{"compound": "4H-silicon carbide", "system": "substitutional Mg on the Si site adjacent to substitutional B on the C site, C k site and Si k site, total magnetization 0 μB at defect charge -1 and 1 μB at -2, relaxed to a metastable local minimum at charge -1", "method": "HISS", "generalised configuration coordinate offset ΔQ between the -1 and -2 charge states [amu^½ Å]": 0.89, "max. atomic displacement, -1/-2 [Å]": 0.13}
{"compound": "rhombohedral lanthanum aluminate", "system": "substitutional N on the O site, total magnetic moment 2 μB for q = +1 and 1 μB for q = 0", "method": "r²SCAN", "remark": "one charge is never the lowest (negative U); the spin is unsure", "generalised configuration coordinate offset ΔQ between the +1 and 0 charge states [amu^½ Å]": 2.33, "max. atomic displacement, +1/0 [Å]": 0.11}
{"compound": "wurtzite aluminum nitride", "space_group": "P63mc, no. 186", "system": "substitutional Be on the Al site, total magnetic moment 1 μB for q = 0 and 0 μB for q = -1", "method": "r²SCAN", "generalised configuration coordinate offset ΔQ between the 0 and -1 charge states [amu^½ Å]": 1.93, "max. atomic displacement, 0/-1 [Å]": 0.42}
{"compound": "diamond cubic Si", "space_group": "Fd-3m", "system": "B on Si's site next to interstitial Cr, net spin 4 μB at charge +1 and 5 μB at charge 0", "method": "HISS", "generalised configuration coordinate offset ΔQ between the +1 and 0 charge states [amu^½ Å]": 0.69, "max. atomic displacement, +1/0 [Å]": 0.04}
{"compound": "HZO", "space_group": "Pc, no. 7", "system": "substitutional N on the O site, before capture: O site, 2 Hf + 2 Zr at d̄ = 2.19 Å, after capturing an electron: O site, 2 Hf + 2 Zr at d̄ = 2.19 Å, M = 0 μB (q = +5), 1 μB (q = +4), metastable at q = +4", "method": "r²SCAN", "remark": "it has rearranged away from the named sites; one charge is never the lowest (negative U); an unsure charge correction; a lower structure may be missing", "generalised configuration coordinate offset ΔQ between the +5 and +4 charge states [amu^½ Å]": 9.09, "max. atomic displacement, +5/+4 [Å]": 1.22}
{"compound": "β-Si3N4", "space_group": "P63/m", "system": "B on Si's site next to C on Si's site, net spin 1 μB at charge 0 and 0 μB at charge -1, in a metastable form at charge 0", "method": "HISS", "remark": "the pair isn't bound at some charges", "generalised configuration coordinate offset ΔQ between the 0 and -1 charge states [amu^½ Å]": 1.17, "max. atomic displacement, 0/-1 [Å]": 0.13}
{"compound": "m-hafnium oxide", "system": "O vacancy adjacent to substitutional Si on the Hf site, O site surrounded by 3 Hf atoms averaging 2.08 Å away, m_tot(q = -1) = 1 μB, m_tot(q = -2) = 0 μB", "method": "DD-r2SCAN", "generalised configuration coordinate offset ΔQ between the -1 and -2 charge states [amu^½ Å]": 2.49, "max. atomic displacement, -1/-2 [Å]": 0.14}
{"compound": "alpha-alumina", "system": "H at an interstitial site adjacent to substitutional C on the O site, total magnetic moment 1 μB for q = +2 and 0 μB for q = +1, metastable configuration at q = +2", "method": "HSE", "remark": "one charge is never the lowest (negative U)", "generalised configuration coordinate offset ΔQ between the +2 and +1 charge states [amu^½ Å]": 1.82, "max. atomic displacement, +2/+1 [Å]": 0.46}
{"compound": "near-interface O vacancy at SiO2 on fully relaxed Si0.25Ge0.75(001)", "system": "interface 1, depth 3.1 Å into a-SiO2, 2 silicon neighbors", "method": "HSE", "remark": "one site in one model; one charge is only metastable; not converged with the cell's size; this method missed its lab check", "mass-weighted structural difference between the equilibrium geometries in charge states +2 and +1 [amu^½ Å]": 3.9}
{"compound": "hafnium silicate", "space_group": "I41/amd, no. 141", "system": "Si on the Hf site, total magnetic moment 2 μB for q = +2 and 1 μB for q = +1", "method": "r²SCAN", "remark": "the same atoms are lower as another defect; one charge would lose its carrier to a band", "generalised configuration coordinate offset ΔQ between the +2 and +1 charge states [amu^½ Å]": 1.93, "max. atomic displacement, +2/+1 [Å]": 0.12}
{"compound": "Al on Si's site near the interface of SiO2 on the polar faces of Al0.25Ga0.75N", "system": "2.4 Å into the amorphous SiO2 from interface 1, the metal face, (0001), of Al0.25Ga0.75N against SiO2, at a site bonded to 4 O", "method": "HSE", "remark": "one site in one model; involves a charge at which the stack's own anions bond to each other; this method missed its lab check; includes rebonding", "mass-weighted structural difference between the equilibrium geometries in charge states +1 and 0 [amu^½ Å]": 13.3}
{"compound": "zincblende cadmium telluride", "system": "substitutional Ni on the Cd site, total magnetic moment 2 μB for q = 0 and 1 μB for q = -1", "method": "DD-r2SCAN", "generalised configuration coordinate offset ΔQ between the 0 and -1 charge states [amu^½ Å]": 3.56, "max. atomic displacement, 0/-1 [Å]": 0.12}